DFT results

Calculations on a surface C atom (bonded to 3 H, and to N of the adsorbate; 2.1 Å above the adsorbate-free surface's top heavy atom) beside reacted SiMe3(NMe2) (split into C3H9Si (on O) and C3H9N (with CH3 from the slab, with no bond to the surface)) on α-cristobalite SiO2(101) with 4.9 OCH3 per nm² (coverage 0.61 per nm²) with r2SCAN+rVV10 (remark: other products may be lower) yield a d_min(C–H) of 1.09 Å, a maximum bond distance r_max(C–H) of 1.11 Å and a carbon–nitrogen bond distance to the adsorbate of 1.45 Å.

Calculations on a C atom (in C2H6Ga; bonded to 3 H and Ga, and to W of the surface) of the adsorbed product of the step GaMe3 → GaMe2* + Me* on pristine tungsten (110) substrate (adsorbate coverage of 0.88 per nm²) with r2SCAN+rVV10 (remark: the product may have lower forms) yield a d_min(C–H) of 1.09 Å, a maximum bond distance r_max(C–H) of 1.10 Å, a d_C-Ga of 2.04 Å, a distance from adsorbate C to the bonded surface W atom of 2.64 Å and a vertical distance above the highest heavy atom of the adsorbate-free surface of 2.8 Å.